When a neutral Au antisite on the Bi site in maldonite (BiAu2) (periodic cell with 24 atoms) is calculated with optB86b-vdW, the density of states within about 0.4 eV of the Fermi energy is 0.311 states/eV per atom.

We ran BLYP on Pt on the Ni site in monoclinic Al3CuNiCo (space group C2, #5) (1 in every 4 substituted) and found that its density of states within about 0.4 eV of the Fermi energy is 0.408 states/eV per atom.

We ran GGA-PBE on orthorhombic Ag3Mg (space group Cmmm, #65) and found that its density of states within about 0.4 eV of the Fermi energy is 0.289 states/eV per atom.

When Sn on the B site (site 3 of 5) in trigonal B5AlSb6 (space group P3m1, #156) (1 in every 20 substituted) is calculated with GGA-PBE (remark: doubtful), the density of states within about 0.4 eV of the Fermi energy is 0.139 states/eV per atom.

When P on the C site (next to 4 Si) in rhombohedral SnSi3C2Ge2 (space group R3m, #160) (12.5% P substitution) is calculated with GGA-PBE, the density of states within about 0.4 eV of the Fermi energy is 0.121 states/eV per atom.

We ran GGA-PBE on a neutral Cd antisite on the Fe site in rhombohedral FeCdO2 (space group R-3m, #166) (periodic cell with 28 atoms) and found that its density of states within about 0.4 eV of the Fermi energy is 0.320 states/eV per atom, its spin polarisation in the vicinity of the Fermi level is -75.86 %, its total spin magnetic moment of the cell is 24.84 μB and its max. atomic spin moment ms is 3.656 μB.

When Sb substituting for Te in PtSeTe (space group P3m1) (25% Sb) is calculated with DFT-LDA, the density of states within about 0.4 eV of the Fermi energy is 0.280 states/eV per atom.

We ran GGA-PBE on Pt on the Au site in rhombohedral AuPd (space group R-3m, #166) (1 in every 16 substituted) (remark: doubtful) and found that its density of states within about 0.4 eV of the Fermi energy is 0.682 states/eV per atom.

We ran GGA-PBE on Cl on the O site in cubic osmium trioxide (OsO3) (space group Pm-3m, #221) (1 in every 24 substituted) (remark: doubtful) and found that its density of states within about 0.4 eV of the Fermi energy is 0.439 states/eV per atom.

We ran r²SCAN on Mg substituting for Sc in C15 ScAl2 (space group Fd-3m) (1 in 8) and found that its density of states within about 0.4 eV of the Fermi energy is 0.465 states/eV per atom.

We ran GGA-PBEsol on neutral interstitial N in α-iron (periodic cell with 32 atoms) and found that its density of states within about 0.4 eV of the Fermi energy is 0.937 states/eV per atom and its spin polarisation in the vicinity of the Fermi level is 21.24 %.

We ran DFT-LDA on Ge on the Si site in orthorhombic platinum silicide (space group Pnma, #62) (12.5% Ge substitution) and found that its density of states within about 0.4 eV of the Fermi energy is 0.243 states/eV per atom.

When Zr on the Lu site in cubic In3Lu (space group Pm-3m, #221) (1 in every 8 substituted) is calculated with GGA-PBEsol, the density of states within about 0.4 eV of the Fermi energy is 0.375 states/eV per atom.

We ran GGA-PBEsol on N on the O site (next to 2 W) in orthorhombic WRuO5 (space group Amm2, #38) (5% N substitution) and found that its density of states within about 0.4 eV of the Fermi energy is 0.283 states/eV per atom.

We ran GGA-PBE on Ag3Cu3AlSn (space group Pm) and found that its density of states within about 0.4 eV of the Fermi energy is 0.287 states/eV per atom.

When Nb on the Ta site in trigonal TaHf3Se7Te (space group P3m1, #156) (1 in every 4 substituted) is calculated with r²SCAN, the density of states within about 0.4 eV of the Fermi energy is 0.263 states/eV per atom.

When monoclinic SnGeSi (space group C2, #5) is calculated with GGA-PBE, the density of states within about 0.4 eV of the Fermi energy is 0.111 states/eV per atom.

We ran GGA-PBE on As on the Ge site (next to 1 Pb and 3 Si) in trigonal PbSi2Ge3 (space group P3m1, #156) (+0.75% biaxial strain in the (0001) plane (cubic {111}), 1 in 12 substituted) and found that its density of states within about 0.4 eV of the Fermi energy is 0.232 states/eV per atom.

We ran DFT-LDA on a neutral Te vacancy defect (site 1 of 2) in trigonal Sn2SSeTe2 (space group P3m1, #156) (periodic cell with 24 atoms) and found that its density of states within about 0.4 eV of the Fermi energy is 0.374 states/eV per atom.

We ran r2SCAN+SOC on orthorhombic NbTaC2 (space group Pmma, #51) and found that its density of states within about 0.4 eV of the Fermi energy is 0.361 states/eV per atom.

When a neutral Ti-on-Pt antisite (next to 11 Pt and 1 Ti) in TiPt8 (space group I4/mmm) (27-atom cell) is calculated with GGA-PBE, the density of states within about 0.4 eV of the Fermi energy is 0.758 states/eV per atom.

When Zr2TiPtSi4 (space group Pm) (under -2% of biaxial strain in the (001) plane (on the ordered crystal's own axes)) is calculated with GGA-PBEsol (remark: doubtful: the average over energy may be far from the value at the Fermi level itself, and can even change the other way), the density of states within about 0.4 eV of the Fermi energy is 0.536 states/eV per atom.

When cubic Th3Y (space group Pm-3m, #221) is calculated with r2SCAN+D3(BJ), the density of states within about 0.4 eV of the Fermi energy is 1.478 states/eV per atom.

We ran r²SCAN on Si substituting for P (site 2 of 3) in Nb4AsP3 (space group Cm) (under +1% of biaxial strain in the (001) plane ({101} on the underlying tetragonal axes), 1 in 9) (remark: doubtful) and found that its density of states within about 0.4 eV of the Fermi energy is 0.287 states/eV per atom.

We ran DFT-LDA on trigonal Ti3S5Se (space group P3m1, #156) and found that its density of states within about 0.4 eV of the Fermi energy is 0.252 states/eV per atom.

We ran rev-vdW-DF2 on Cl substituting for Te (site 2 of 3) in Hf3SSe2Te3 (space group P3m1) (16.7% Cl) and found that its density of states within about 0.4 eV of the Fermi energy is 0.311 states/eV per atom.

When hexagonal Si5C (space group P-6m2, #187) is calculated with DFT-LDA, the density of states within about 0.4 eV of the Fermi energy is 0.142 states/eV per atom.

When a neutral As self-interstitial in NaCl-type scandium arsenide (periodic cell with 32 atoms) is calculated with DFT-LDA, the density of states within about 0.4 eV of the Fermi energy is 0.299 states/eV per atom.

We ran r²SCAN on a neutral Ti vacancy defect in monoclinic Ti2SiGe (space group C2/m, #12) (periodic cell with 28 atoms) and found that its density of states within about 0.4 eV of the Fermi energy is 0.606 states/eV per atom.

We ran optB88-vdW on hexagonal MoTaS4 (space group P-6m2, #187) (with +1% equibiaxial strain applied parallel to (0001)) and found that its density of states within about 0.4 eV of the Fermi energy is 0.340 states/eV per atom.

When rhombohedral rhenium trioxide (ReO3) (space group R-3m, #166) is calculated with r²SCAN, the density of states within about 0.4 eV of the Fermi energy is 0.216 states/eV per atom.

We ran SCAN on cubic TiHf3N4 (space group Pm-3m, #221) and found that its density of states within about 0.4 eV of the Fermi energy is 0.350 states/eV per atom.